Calculated properties

* diamond cubic Si, substitutional Mg (MgSi), charge 0, spin 1, about C3v symmetry, nucleus: Si with 3 Si at 2.33 Å and 1 Mg at 2.49 Å, 4.18 Å from the atom with the most spin: r²SCAN on HSE06 geometries (remark: rough, as it's sensitive to the k-mesh; the isotropic part lacks core polarization) isotropic ²⁹Si hyperfine coupling a 2.97 MHz, axial ²⁹Si hyperfine coupling b (A∥ = a + 2b) 0.36 MHz
* a free-standing (-101) film of 8 cation layers cut from monoclinic (P21/c) ZrO2, with 1 HF taken up on each face per 35 Å² cell: r²SCAN on r²SCAN+rVV10 geometries (remark: not checked against measurements; sensitive to the arrangement of H) magnitude of the difference between its faces' vacuum levels 0.00 eV
* bare rutile TiO2(110), etch step *OH + *OH → *O + H2O(g) (H2O forming from OH and a neighbouring OH; once the site has reacted with 2 HBr), 1.15 nm² cell: ωB97M-V//r²SCAN+rVV10 (remark: not checked against measurements; a better way to the gas may need less; sensitive to the slab's thickness; the initial surface may have a lower form) overall barrier (largest rise from any state to a later one, desorption included) 2.37 eV
* pristine Cu(100), ordered monolayer of the thiol C10H5F17S (R-SH → RS* + ½ H2, R = 1H,1H,2H,2H-perfluorodecyl), 2.25 × 10¹⁴ molecules/cm², 1 per cell: BEEF-vdW on rev-vdW-DF2 geometries (remark: not checked against measurements) work function of the uncoated surface 4.73 eV
* Ti(CH3NCH2)(N(CH3)2)Cl2 adsorbed on Al-terminated γ-TiAl(110): rev-vdW-DF2 shortest bond from adsorbate Ti to surface Ti 2.75 Å, shortest bond from adsorbate Ti to surface Al 2.88 Å, shortest bond from adsorbate C to surface Al 2.09 Å, shortest bond from adsorbate C to surface Ti 2.55 Å, shortest bond from adsorbate H to surface Ti 2.07 Å, shortest bond from adsorbate N to surface Al 1.95 Å
* bare W(110), reaction aniline → C6H6N* + H* (by C-H scission), 1.13 nm² cell, gas at 10 Pa: transition-state theory on optB88-vdW//r²SCAN+rVV10 (remark: r2SCAN+rVV10 missed its lab check on sticking probabilities; assumes that the H is carried off; with estimated vibrations) log10 of the net rate per site in s⁻¹, ignoring competing reactions (150 °C) 4.1, log10 of the net rate per site in s⁻¹, ignoring competing reactions (250 °C) 4.4, log10 of the net rate per site in s⁻¹, ignoring competing reactions (350 °C) 4.3, log10 of the net rate per site in s⁻¹, ignoring competing reactions (450 °C) 4.3
* CaTiO3 crystallized in a perovskite lattice, (001) film clamped to the lattice of SrMoO3, space group Pmn21, pseudocubic axes a ≤ b: DFT (PBEsol) (remark: not checked against measurements) mean polar displacement of Ti along a 0.153 Å, mean polar displacement of Ti along b 0.153 Å, mean polar displacement of Ti along c 0.000 Å
* sinoite (Si2N2O), Fe substitutional on Si (FeSi), -2 charge state, S = 2, near-C1 symmetry: DD-PBE0 on HSE06 geometries net spin on all the Fe atoms 3.65 electrons, net spin on all the N atoms 0.19 electrons, net spin on all the O atoms 0.10 electrons, net spin on all the Si atoms 0.06 electrons
* Hf(NMe2)4 adsorbed on bare α-MoO3(010), molecularly adsorbed at 0.77 per nm²: RPBE-D3//r²SCAN+rVV10 (remark: not checked against measurements; the gap nearly closes, so it's sensitive to the cell and method) adsorption energy (negative if bound) -1.55 eV
* interstitial S in the subsurface of Al/Sc-terminated Al3Sc(111), 1.1 S atoms/nm², lowest-energy site 2.15–4.3 Å below the surface: rev-vdW-DF2 (remark: metastable, as a structure with a displaced host atom lies over 1 eV lower) largest displacement of a host atom 1.16 Å, strain energy of the host lattice 2.25 eV
* cubic rocksalt (B1) Al0.75Sc0.25N doped with zirconium on 12.5% of the cation sites, charge-balanced by vacancies on 4.17% of the cation sites, stress-free, Al28Sc12Zr6N48 SQS supercell, one configuration: r²SCAN+rVV10 (remark: not checked against measurements) lattice constant a 4.265 Å
* RuCl2(CO)2 → RuCl2(CO) + CO (gas phase): B2GP-PLYP-D3(BJ)//ωB97X-D3(BJ) (remark: not checked against measurements) bond dissociation energy at 0 K 1.84 eV
* gaseous Hf(SiH2Cl)Cl3: ωB97X-D3(BJ) dipole moment 2.55 D
* gas-phase reaction SiH3(NiPr2) → SiH2 + HNiPr2: r²SCAN-D4//PBE0-D3(BJ) (remark: not checked against measurements; the saddle lies below the separated products) activation enthalpy at 298 K (one step) 252.7 kJ/mol
* one H sitting in an O vacancy of amorphous In-Ga oxide having In:Ga = 1:2: DD-PBE0 (remark: a learned potential made the glass; not checked against measurements; leaves out levels buried in the valence band; some of its traps are shallow in r2SCAN, and may ionise in a larger cell) standard deviation over sites of the filled Kohn-Sham defect level (charge -1) 0.30 eV
* cubic Y2O3 in Ia-3, Si substitutional on Y (SiY), lowest formation energy configuration for each q: hybrid DFT (HSE06) (remark: not checked against measurements) lowest principal value of the elastic dipole (positive if it expands the crystal) (charge +1, Fermi level at the valence band top) -13.1 eV, middle principal value of the elastic dipole (positive if it expands the crystal) (charge +1, Fermi level at the valence band top) -12.2 eV, highest principal value of the elastic dipole (positive if it expands the crystal) (charge +1, Fermi level at the valence band top) -7.8 eV
* bixbyite In2O3, Na in an interstitial position (Na_i), in the lowest-energy configuration along its migration path: hybrid DFT (HSE06) (remark: a rival form or path lies close; not checked against measurements) relaxation volume (charge +1, Fermi level at the valence band top) 7.9 Å³, relaxation volume (charge +1, Fermi level at the conduction band bottom) 13.9 Å³
* CH2CC adsorbed on the Al-terminated Al3Ti(110) surface: rev-vdW-DF2 shortest bond from adsorbate C to surface Al 1.98 Å, shortest bond from adsorbate C to surface Ti 2.16 Å, longest C-C bond length within the adsorbate 1.42 Å, C-H bond length within the adsorbate 1.10 Å
* pristine Ru(0001), C atom (in CH3; bonded to 3 H, and to 3 Ru of the surface) of reacted HfCp2Me2 (split into C11H13Hf (on Ru) and CH3 (on Ru)), θ = 0.99 nm⁻²: RPBE ΔSCF on r²SCAN+rVV10 geometries (remark: its lab check passed, but had no case like this; other products may be lower) core-level C 1s binding energy (from the Fermi level, calibrated to one measured line) 284.32 eV
* Me-amd adsorbed on Al-terminated θ-CuAl2(001) precovered with 8.2 N per nm², 1.46 nm² cell, Me-amd: N,N'-dimethylacetamidinate: rev-vdW-DF2 (remark: the surface itself rearranges; the search may have missed a lower arrangement of the layer; may include a further rebuilding of the surface) shortest bond from adsorbate N to surface Al 1.92 Å, longest C-N bond length within the adsorbate 1.47 Å, C-C bond length within the adsorbate 1.51 Å
* AgAuZn2 in Fm-3m, no grain boundaries, completely diffuse surface scattering, orientation average: r²SCAN + a Boltzmann size-effect model (remark: not checked against measurements; its bulk resistivity comes from a calculation that missed its lab check) thin-film resistivity at 295 K (5 nm thick) 14.4 μΩ cm, thin-film resistivity at 295 K (10 nm thick) 10.6 μΩ cm, thin-film resistivity at 295 K (20 nm thick) 8.50 μΩ cm, thin-film resistivity at 295 K (50 nm thick) 7.24 μΩ cm
* O_i in amorphous InGaZnO4 generated with a cooling rate of 270 K/ps, at a site where it rests at charge 0 as a peroxide ion, with O bonded to Ga at 2.05 Å, and O bonded to Zn at 1.98 Å, In at 2.28 Å, In at 2.29 Å, Fermi level at the conduction band minimum, against ½O2: HISS (remark: a learned potential made the glass; not checked against measurements, and a related check on crystals missed; a single hole may be bound too weakly; one site in one model; includes a lasting rearrangement of the glass; a lower form of another sort isn't counted) formation energy (charge -1) 0.10 eV
* a single Nb adatom on two layers of pseudomorphic Nb on Ta(110): r²SCAN+rVV10 (remark: functionals disagree on its spin; the added element's arrangement is assumed) distance to the nearest Nb atom (at the easiest hop's saddle) 2.48 Å, height above the clean surface's outermost atom (at the easiest hop's saddle) 1.87 Å, Bader charge (at the easiest hop's saddle) -0.06 e, magnitude of its Hirshfeld spin moment (at the easiest hop's saddle) 1.29 μB
* gas-phase ion-pair formation e⁻ + SiHMeCl2 → SiHCl2⁻ + CH3⁺ + e⁻: ωB97M-V//ωB97X-D3(BJ) (remark: not checked against measurements) thermochemical threshold energy at 0 K 11.33 eV